HSE06 run on AgV2F11 [I4/mcm] finished: calculated band-gap energy = 2.82 eV